We ran r2SCAN+rVV10, from the Fermi surface on orthorhombic SrNi2Si in #59 and found that its ⟨ħω_p⟩ is 4.04 eV.
We ran r2SCAN, from the Fermi surface on cubic FeNi3N in #221 and found that its ⟨ħω_p⟩ is 3.56 eV.
We ran r2SCAN, from the Fermi surface on ThCr2Si2-type LuIr2Si2 and found that its ⟨ħω_p⟩ is 4.57 eV.
We ran r2SCAN, from the Fermi surface on Zr3Fe8Cd in R3m and found that its ⟨ħω_p⟩ is 2.53 eV.